DFT (PBEsol) gives Pb3Be3S2Se4 in Cm (+0.75% [010] uniaxial strain) (remark: doubtful) an effective mass of electrons of 0.76 m₀.